r2SCAN+rVV10//rev-vdW-DF2 predicts that the elementary step Co(CO)4* → Co(CO)3* + CO* on CoAl(110) (Al/Co termination) precovered with 4.4 CH3 per nm² (slab cell with a surface area of 0.91 nm²) (remark: the same calculation in rev-vdW-DF2 missed its lab check on clean surfaces' barriers; the layer rearranges into a higher form than its reference, and a lower one may exist; no saddle, and the path may rise further; the slab's lower magnetic state isn't used) has a maximum energy along the proposed reaction path, relative to the gas-phase reactant of -3.56 eV.

optB88-vdW//rev-vdW-DF2 predicts that SiH3CH3* dissociation to SiH2CH3* + H* on the (112) face of Si-terminated tetragonal MoSi2 carrying 6.5 CH3 per nm² (slab cell with a surface area of 1.24 nm²) (remark: the same calculation in rev-vdW-DF2 missed its lab check on clean surfaces' barriers; the layer has a lower arrangement that the search missed; the barrier may be far too high, as the path may not begin at the reactant's lowest pose; the surface itself rearranges; counts from the reactant's rearranged layer; the top may be too high, as its layer is in a higher form than the reactant's; may include a further rebuilding of the surface; the barrier may be far too high, as the top wasn't joined to the reactant; no saddle, as the path falls straight to the products) has a maximum energy along the proposed reaction path, relative to the gas-phase reactant of 0.42 eV.

RPBE//rev-vdW-DF2 predicts that SiH3Cl* dissociation into SiH3* and Cl* on the Si-terminated (112) surface of tetragonal WSi2 with 18.5 preadsorbed W atoms per nm² (slab cell with a surface area of 1.24 nm²) (remark: the layer is metastable; no saddle, as the path falls straight to the products; a reactant or product has no intact minimum) has a maximum energy along the proposed reaction path, relative to the gas-phase reactant of -2.55 eV.

r2SCAN+rVV10//rev-vdW-DF2 gives the reaction NiCp(NO)* → Ni(NO)* + (Cp)* on Al-terminated NiAl(100) (remark: the same calculation in rev-vdW-DF2 missed its lab check; it probably has a faster way to split; no saddle, and the path may rise further) a maximum energy along the proposed reaction path, relative to the gas-phase reactant of -3.77 eV.

optB88-vdW//rev-vdW-DF2 gives the splitting of surface-bound HCOOH into surface-bound COOH and one hydrogen adatom on rhodium (211) precovered with methylcyclopentadienyl at an areal density of 1.7 nm⁻² (slab cell with a surface area of 1.78 nm²) (remark: the same calculation in rev-vdW-DF2 missed its lab check on clean surfaces' barriers; the layer has a lower arrangement that the search missed; any barrier to entering the layer is left out; no saddle, as the path falls straight to the products) a maximum energy along the proposed reaction path, relative to the gas-phase reactant of -0.93 eV.

r2SCAN+rVV10//rev-vdW-DF2 predicts that the reaction Co(tmeda)Cl2* → Co(tmeda)Cl* + Cl* on Si-terminated CoSi2(111) precovered with 8.1 H per nm² (1.49 nm² cell, tmeda: tetramethylethylenediamine) (remark: the same calculation in rev-vdW-DF2 missed its lab check on clean surfaces' barriers; the layer has a lower arrangement that the search missed; the barrier may be far too high, as the path may not begin at the reactant's lowest pose; the barrier may be far too high, as the top wasn't joined to the reactant; no saddle, as the path falls straight to the products) has a maximum energy along the proposed reaction path, relative to the gas-phase reactant of -1.77 eV.

RPBE//rev-vdW-DF2 gives the Si2H6* → SiH3SiH2* + H* step on a NiSi(111) slab with Ni/Si termination and 1.3 iPr-amd per nm² already adsorbed (1.54 nm² cell, iPr-amd: N,N'-diisopropylacetamidinate) (remark: the layer rearranges into a higher form than its reference, and a lower one may exist; the barrier may be far too high, as the top wasn't joined to the reactant; any barrier to entering the layer is left out; no saddle, as the path falls straight to the products) a maximum energy along the proposed reaction path, relative to the gas-phase reactant of 1.06 eV.